Relaxed structures from a DFT study of P on As's site at the Ga core of the Lomer edge dislocation in GaAs (F-43m)

They can include metastable forms and reference structures, such as a clean host or a free molecule. Learned potentials proposed many of the starting structures, and made any amorphous part.

The defect in the dipole's cell (As279Ga280P, charge -2), relaxed in r2SCAN:
560
Lattice="19.9079 -20.1493 -2.0116 19.9108 20.1493 1.9971 0 0 16.0337" pbc="T T T"
Ga 19.946 -18 -0.01
As 22.043 -16.566 -0.011
As 18.085 -16.49 -0.007
Ga 24.435 -12.29 -0.01
Ga 20.45 -12.239 -0.007
Ga 16.542 -12.135 -0.01
Ga 12.63 -11.98 -0.005
As 26.511 -10.898 -0.012
As 18.533 -10.751 -0.008
As 22.462 -10.807 -0.008
As 10.615 -10.673 -0.004
As 14.632 -10.669 -0.011
Ga 8.636 -6.672 -0.004
Ga 12.593 -6.672 -0.006
Ga 16.502 -6.561 -0.005
Ga 20.378 -6.472 -0.008
Ga 24.395 -6.466 -0.01
Ga 28.488 -6.396 -0.011
Ga 32.563 -6.397 -0.012
As 10.614 -5.353 -0.026
As 6.726 -5.225 -0.004
As 14.505 -5.226 -0.006
As 18.361 -5.036 -0.007
As 22.328 -5.026 -0.009
As 26.372 -4.98 -0.008
As 34.678 -4.98 -0.015
As 30.525 -4.879 -0.011
Ga 9.4 -1.254 -0.014
Ga 11.832 -1.255 -0.014
Ga 5.55 -0.823 -0.003
Ga 15.681 -0.823 -0.006
Ga 1.535 -0.739 -0.001
Ga 19.697 -0.739 -0.008
Ga 23.738 -0.697 -0.006
Ga 37.313 -0.696 -0.016
Ga 27.794 -0.628 -0.011
Ga 33.254 -0.628 -0.012
As 19.55 -19.4 1.995
Ga 18.303 -15.079 1.997
Ga 22.258 -15.142 1.994
As 20.339 -13.659 1.997
As 24.348 -13.745 1.993
As 16.474 -13.513 1.995
Ga 18.535 -9.358 1.997
Ga 22.467 -9.361 1.996
Ga 26.507 -9.407 1.992
Ga 10.615 -9.332 2.001
Ga 14.626 -9.329 1.997
As 8.607 -8.013 2
As 12.622 -8.013 1.999
As 16.58 -7.932 1.998
As 20.476 -7.898 1.996
As 24.475 -7.929 1.995
As 28.507 -7.894 1.993
Ga 10.615 -4.03 1.991
Ga 6.841 -3.863 2
Ga 14.39 -3.864 1.999
Ga 18.168 -3.622 1.998
Ga 22.14 -3.593 1.995
Ga 26.237 -3.519 1.996
Ga 34.812 -3.518 1.989
Ga 30.526 -3.374 1.993
As 8.79 -2.514 1.998
As 12.441 -2.516 1.999
As 5.117 -2.215 2.002
As 16.114 -2.215 1.998
As 20.054 -2.144 1.996
As 24.067 -2.118 1.998
As 36.983 -2.117 1.988
As 28.223 -2.013 1.993
As 32.826 -2.013 1.993
Ga 8.184 1.901 1.998
Ga 13.047 1.901 1.996
Ga 4.054 2.099 2.003
Ga 17.179 2.099 1.996
Ga 21.195 2.149 1.998
Ga 25.107 2.215 1.994
Ga 35.944 2.216 1.991
Ga 28.79 2.671 1.996
Ga 32.26 2.67 1.99
As 10.616 3.097 1.999
As 6.243 3.461 2
As 14.989 3.461 1.997
As 19.097 3.583 1.999
As 23.056 3.659 1.995
As 26.767 3.93 1.996
As 34.283 3.929 1.99
As 30.525 4.27 1.993
Ga 8.602 7.71 2
Ga 12.632 7.71 2
Ga 16.707 7.858 2
Ga 20.691 7.91 1.996
Ga 24.598 8.014 1.994
Ga 28.51 8.169 1.993
As 10.617 9.232 2
As 14.631 9.251 2.001
As 18.679 9.342 1.997
As 22.607 9.399 1.996
As 26.508 9.48 1.989
Ga 24.639 13.588 1.995
Ga 16.747 13.683 1.999
Ga 20.764 13.677 1.997
As 18.813 15.123 1.998
As 22.78 15.113 1.995
Ga 19.945 -17.998 3.999
As 22.043 -16.565 3.998
As 18.084 -16.488 4.002
Ga 24.435 -12.29 3.997
Ga 20.451 -12.24 4.001
Ga 16.545 -12.139 4.001
Ga 12.631 -11.98 4.004
As 26.511 -10.898 3.996
As 18.534 -10.752 4.001
As 22.463 -10.807 4
As 10.615 -10.674 4.004
As 14.636 -10.675 4.003
Ga 8.633 -6.672 4.005
Ga 12.597 -6.672 4.003
Ga 16.503 -6.562 4.003
Ga 20.378 -6.473 4.001
Ga 24.395 -6.466 3.999
Ga 28.488 -6.396 3.998
Ga 32.563 -6.397 3.996
As 10.615 -5.358 4.004
As 6.724 -5.224 4.005
As 14.506 -5.225 4.003
As 18.361 -5.036 4.002
As 22.328 -5.026 3.999
As 26.372 -4.98 4.001
As 34.678 -4.98 3.993
As 30.525 -4.879 3.997
Ga 9.398 -1.241 4.004
Ga 11.833 -1.242 4.005
Ga 5.549 -0.823 4.006
Ga 15.682 -0.823 4.003
Ga 1.535 -0.738 4.008
Ga 19.697 -0.738 4.001
Ga 23.738 -0.697 4.002
Ga 37.313 -0.695 3.992
Ga 27.794 -0.628 3.997
Ga 33.254 -0.627 3.997
As 7.748 0.524 4.005
As 13.482 0.524 4.003
As 3.676 0.696 4.008
As 17.555 0.696 4.001
As 21.591 0.748 4.003
As 25.611 0.84 3.999
As 35.44 0.841 3.996
As 29.279 1.334 4.001
As 31.769 1.333 3.994
Ga 10.617 4.624 4.004
Ga 6.406 4.903 4.006
Ga 14.827 4.903 4.003
Ga 18.883 5.006 4.003
Ga 22.837 5.07 3.999
Ga 26.677 5.302 4
Ga 34.373 5.302 3.994
Ga 30.525 5.571 3.997
As 8.584 6.204 4.005
As 12.649 6.204 4.004
As 16.793 6.403 4.004
As 20.802 6.49 4
As 24.665 6.637 3.998
As 28.516 6.835 3.997
As 32.535 6.836 3.996
Ga 10.617 10.739 4.004
Ga 14.636 10.741 4.005
Ga 18.674 10.788 4.001
Ga 22.606 10.792 4.001
Ga 26.514 10.82 3.997
As 16.666 12.22 4.002
As 24.561 12.218 3.999
As 12.634 12.254 4.004
As 20.664 12.251 4.001
Ga 22.974 16.527 4
Ga 19.002 16.557 4.002
As 21.088 18.006 4.001
As 19.55 -19.4 6.003
Ga 18.303 -15.079 6.007
Ga 22.257 -15.142 6.002
As 20.338 -13.659 6.006
As 24.346 -13.743 6.001
As 16.474 -13.513 6.007
Ga 18.535 -9.358 6.005
Ga 22.467 -9.361 6.004
Ga 26.507 -9.407 6.001
Ga 10.615 -9.332 6.008
Ga 14.626 -9.329 6.009
As 8.607 -8.013 6.01
As 12.622 -8.013 6.008
As 16.58 -7.932 6.007
As 20.477 -7.898 6.005
As 24.475 -7.929 6.003
As 28.507 -7.894 6.001
Ga 10.615 -4.03 6.018
Ga 6.841 -3.863 6.01
Ga 14.39 -3.864 6.008
Ga 18.168 -3.622 6.006
Ga 22.14 -3.593 6.003
Ga 26.237 -3.519 6.005
Ga 34.812 -3.518 5.998
Ga 30.526 -3.374 6.001
As 8.79 -2.515 6.01
As 12.441 -2.516 6.01
As 5.117 -2.215 6.011
As 16.114 -2.215 6.007
As 20.054 -2.144 6.005
As 24.067 -2.118 6.006
As 36.983 -2.117 5.996
As 28.223 -2.013 6.002
As 32.826 -2.013 6.001
Ga 8.184 1.901 6.012
Ga 13.048 1.901 6.011
Ga 4.053 2.099 6.012
Ga 17.179 2.099 6.006
Ga 21.196 2.15 6.007
Ga 25.107 2.216 6.003
Ga 35.944 2.216 6
Ga 28.79 2.672 6.005
Ga 32.259 2.671 5.998
As 10.616 3.098 6.01
As 6.243 3.461 6.012
As 14.989 3.461 6.009
As 19.098 3.583 6.008
As 23.056 3.661 6.004
As 26.767 3.931 6.004
As 34.283 3.93 5.999
As 30.525 4.272 6.001
Ga 8.602 7.71 6.008
Ga 12.632 7.71 6.008
Ga 16.706 7.858 6.007
Ga 20.69 7.91 6.004
Ga 24.595 8.011 6.005
Ga 28.51 8.169 6.002
As 10.617 9.232 6.008
As 14.631 9.251 6.009
As 18.678 9.342 6.005
As 22.606 9.398 6.005
As 26.504 9.474 6.003
Ga 24.639 13.588 6.003
Ga 16.747 13.683 6.007
Ga 20.763 13.677 6.005
As 18.813 15.123 6.006
As 22.78 15.113 6.004
Ga 19.946 -18 8.007
As 22.043 -16.565 8.006
As 18.084 -16.489 8.01
Ga 24.434 -12.29 8.006
Ga 20.45 -12.239 8.01
Ga 16.542 -12.135 8.012
Ga 12.63 -11.98 8.013
As 26.511 -10.897 8.005
As 18.533 -10.751 8.01
As 22.462 -10.806 8.009
As 10.615 -10.673 8.013
As 14.632 -10.669 8.017
Ga 8.636 -6.672 8.015
Ga 12.594 -6.672 8.013
Ga 16.502 -6.562 8.011
Ga 20.378 -6.473 8.009
Ga 24.395 -6.466 8.007
Ga 28.488 -6.396 8.006
Ga 32.563 -6.397 8.005
As 10.615 -5.354 8.034
As 6.726 -5.225 8.015
As 14.505 -5.226 8.013
As 18.361 -5.036 8.011
As 22.328 -5.026 8.008
As 26.372 -4.98 8.009
As 34.678 -4.98 8.002
As 30.525 -4.879 8.005
Ga 9.4 -1.254 8.023
Ga 11.832 -1.255 8.023
Ga 5.55 -0.823 8.015
Ga 15.681 -0.823 8.011
Ga 1.535 -0.738 8.017
Ga 19.697 -0.738 8.009
Ga 23.738 -0.697 8.01
Ga 37.313 -0.696 8.001
Ga 27.794 -0.628 8.006
Ga 33.254 -0.627 8.005
As 7.752 0.517 8.018
As 13.478 0.517 8.016
As 3.676 0.696 8.016
As 17.555 0.696 8.009
As 21.59 0.748 8.011
As 25.611 0.84 8.007
As 35.441 0.84 8.004
As 29.279 1.334 8.008
As 31.769 1.333 8.002
Ga 10.616 4.626 8.013
Ga 6.404 4.907 8.014
Ga 14.829 4.907 8.011
Ga 18.884 5.006 8.012
Ga 22.837 5.07 8.009
Ga 26.677 5.303 8.009
Ga 34.372 5.302 8.003
Ga 30.525 5.571 8.006
As 8.583 6.205 8.013
As 12.649 6.205 8.012
As 16.795 6.405 8.012
As 20.802 6.49 8.009
As 24.665 6.637 8.011
As 28.516 6.835 8.007
As 32.535 6.836 8.005
Ga 10.617 10.739 8.013
Ga 14.636 10.741 8.013
Ga 18.674 10.788 8.009
Ga 22.606 10.792 8.009
Ga 26.514 10.819 8.009
As 16.666 12.22 8.011
As 24.561 12.218 8.008
As 12.634 12.254 8.013
As 20.664 12.251 8.009
Ga 22.974 16.527 8.008
Ga 19.001 16.557 8.011
As 21.088 18.005 8.009
As 19.549 -19.4 10.011
Ga 18.304 -15.08 10.014
Ga 22.258 -15.142 10.011
As 20.338 -13.659 10.014
As 24.346 -13.743 10.01
As 16.475 -13.515 10.014
Ga 18.534 -9.357 10.014
Ga 22.466 -9.36 10.013
Ga 26.506 -9.407 10.009
Ga 10.615 -9.331 10.016
Ga 14.619 -9.32 10.023
As 8.615 -8.001 10.028
As 12.614 -8.001 10.026
As 16.578 -7.931 10.015
As 20.475 -7.898 10.014
As 24.474 -7.929 10.012
As 28.507 -7.894 10.01
Ga 6.84 -3.863 10.02
Ga 14.392 -3.864 10.018
Ga 18.167 -3.621 10.015
Ga 22.14 -3.593 10.012
Ga 26.237 -3.519 10.013
Ga 34.813 -3.518 10.006
Ga 30.526 -3.374 10.01
As 8.798 -2.53 10.03
As 12.433 -2.532 10.03
As 5.117 -2.214 10.019
As 16.113 -2.214 10.015
As 20.054 -2.144 10.013
As 24.066 -2.119 10.015
As 36.984 -2.118 10.005
As 28.222 -2.013 10.01
As 32.826 -2.013 10.009
Ga 8.182 1.906 10.017
Ga 13.049 1.906 10.015
Ga 4.053 2.099 10.02
Ga 17.179 2.099 10.013
Ga 21.195 2.149 10.015
Ga 25.107 2.215 10.011
Ga 35.944 2.216 10.008
Ga 28.79 2.671 10.013
Ga 32.259 2.67 10.006
As 10.616 3.1 10.017
As 6.241 3.464 10.018
As 14.991 3.464 10.015
As 19.098 3.583 10.016
As 23.056 3.659 10.012
As 26.767 3.93 10.012
As 34.282 3.929 10.007
As 30.525 4.27 10.01
Ga 8.602 7.711 10.017
Ga 12.632 7.711 10.017
Ga 16.707 7.858 10.017
Ga 20.691 7.91 10.013
Ga 24.598 8.015 10.016
Ga 28.51 8.169 10.011
As 10.617 9.232 10.017
As 14.631 9.251 10.018
As 18.679 9.342 10.014
As 22.607 9.399 10.014
As 26.508 9.48 10.017
Ga 24.639 13.588 10.011
Ga 16.747 13.683 10.015
Ga 20.763 13.677 10.014
As 18.813 15.123 10.015
As 22.78 15.113 10.013
Ga 10.615 -4.062 10.078
Ga 19.946 -18 12.016
As 22.043 -16.565 12.015
As 18.085 -16.489 12.019
Ga 24.435 -12.29 12.014
Ga 20.45 -12.24 12.018
Ga 16.545 -12.139 12.018
Ga 12.629 -11.981 12.02
As 26.511 -10.897 12.013
As 18.534 -10.752 12.018
As 22.462 -10.807 12.017
As 10.615 -10.673 12.021
As 14.635 -10.675 12.02
Ga 8.685 -6.637 12.022
Ga 12.545 -6.636 12.021
Ga 16.489 -6.563 12.019
Ga 20.371 -6.472 12.017
Ga 24.392 -6.466 12.016
Ga 28.487 -6.396 12.014
Ga 32.564 -6.397 12.013
P 10.615 -5.366 12.022
As 6.742 -5.226 12.022
As 14.488 -5.227 12.02
As 18.35 -5.037 12.019
As 22.324 -5.027 12.016
As 26.37 -4.98 12.018
As 34.68 -4.98 12.01
As 30.525 -4.88 12.014
Ga 9.398 -1.232 12.021
Ga 11.834 -1.235 12.021
Ga 5.548 -0.822 12.023
Ga 15.682 -0.823 12.02
Ga 1.534 -0.738 12.025
Ga 19.697 -0.738 12.017
Ga 23.738 -0.697 12.019
Ga 37.313 -0.696 12.009
Ga 27.794 -0.628 12.014
Ga 33.254 -0.628 12.013
As 7.744 0.528 12.022
As 13.486 0.527 12.02
As 3.675 0.696 12.025
As 17.556 0.696 12.018
As 21.591 0.748 12.019
As 25.611 0.839 12.015
As 35.44 0.84 12.012
As 29.279 1.333 12.017
As 31.769 1.333 12.011
Ga 10.616 4.627 12.021
Ga 6.404 4.907 12.023
Ga 14.828 4.906 12.02
Ga 18.883 5.006 12.02
Ga 22.836 5.068 12.016
Ga 26.678 5.302 12.017
Ga 34.372 5.301 12.012
Ga 30.525 5.569 12.014
As 8.583 6.205 12.022
As 12.649 6.205 12.021
As 16.794 6.405 12.021
As 20.802 6.49 12.017
As 24.664 6.634 12.017
As 28.516 6.834 12.015
As 32.534 6.835 12.013
Ga 10.617 10.74 12.021
Ga 14.636 10.742 12.022
Ga 18.675 10.789 12.018
Ga 22.607 10.793 12.018
Ga 26.521 10.828 12.023
As 16.667 12.22 12.019
As 24.562 12.219 12.016
As 12.635 12.254 12.021
As 20.666 12.252 12.018
Ga 22.975 16.528 12.017
Ga 19.002 16.557 12.019
As 21.088 18.005 12.018
As 19.55 -19.401 14.02
Ga 18.304 -15.08 14.023
Ga 22.258 -15.142 14.019
As 20.338 -13.659 14.022
As 24.346 -13.743 14.019
As 16.475 -13.515 14.022
Ga 18.534 -9.357 14.022
Ga 22.466 -9.361 14.021
Ga 26.506 -9.407 14.018
Ga 10.615 -9.331 14.026
Ga 14.619 -9.321 14.017
As 8.615 -8.001 14.016
As 12.614 -8.001 14.015
As 16.579 -7.931 14.024
As 20.475 -7.898 14.021
As 24.474 -7.929 14.02
As 28.507 -7.894 14.018
Ga 10.615 -4.061 13.964
Ga 6.84 -3.863 14.025
Ga 14.392 -3.864 14.023
Ga 18.167 -3.621 14.022
Ga 22.14 -3.593 14.02
Ga 26.237 -3.519 14.021
Ga 34.813 -3.518 14.015
Ga 30.526 -3.374 14.018
As 8.798 -2.53 14.012
As 12.433 -2.532 14.013
As 5.118 -2.214 14.027
As 16.113 -2.214 14.024
As 20.054 -2.145 14.021
As 24.066 -2.119 14.023
As 36.984 -2.118 14.013
As 28.222 -2.013 14.018
As 32.826 -2.013 14.018
Ga 8.183 1.906 14.027
Ga 13.049 1.906 14.025
Ga 4.053 2.099 14.029
Ga 17.179 2.099 14.022
Ga 21.195 2.149 14.023
Ga 25.107 2.215 14.02
Ga 35.944 2.216 14.017
Ga 28.79 2.671 14.021
Ga 32.259 2.67 14.015
As 10.616 3.1 14.025
As 6.241 3.464 14.027
As 14.991 3.464 14.024
As 19.098 3.583 14.025
As 23.056 3.659 14.021
As 26.767 3.93 14.021
As 34.282 3.929 14.016
As 30.525 4.27 14.018
Ga 8.602 7.711 14.026
Ga 12.632 7.711 14.025
Ga 16.707 7.858 14.025
Ga 20.691 7.91 14.021
Ga 24.595 8.011 14.021
Ga 28.511 8.168 14.019
As 10.617 9.232 14.025
As 14.631 9.251 14.026
As 18.679 9.342 14.022
As 22.607 9.398 14.022
As 26.505 9.473 14.02
Ga 24.653 13.587 14.02
Ga 16.75 13.683 14.024
Ga 20.77 13.678 14.022
As 18.818 15.123 14.023
As 22.791 15.112 14.021
As 7.752 0.517 16.026
As 13.478 0.517 16.024
As 3.676 0.696 16.033
As 17.555 0.696 16.026
As 21.59 0.748 16.028
As 25.611 0.839 16.024
As 35.441 0.84 16.021
As 29.279 1.333 16.026
As 31.769 1.333 16.019
Ga 10.616 4.626 16.03
Ga 6.404 4.907 16.031
Ga 14.829 4.907 16.028
Ga 18.883 5.006 16.029
Ga 22.836 5.069 16.025
Ga 26.678 5.302 16.025
Ga 34.372 5.301 16.02
Ga 30.525 5.569 16.023
As 8.583 6.205 16.03
As 12.649 6.205 16.029
As 16.795 6.405 16.03
As 20.802 6.49 16.025
As 24.664 6.634 16.025
As 28.516 6.834 16.023
As 32.534 6.835 16.022
Ga 10.617 10.739 16.03
Ga 14.636 10.741 16.03
Ga 18.675 10.788 16.026
Ga 22.607 10.793 16.025
Ga 26.521 10.828 16.017
As 16.667 12.221 16.028
As 24.562 12.219 16.024
As 12.635 12.254 16.03
As 20.666 12.251 16.026
Ga 22.975 16.528 16.025
Ga 19.002 16.557 16.027
As 21.088 18.005 16.026
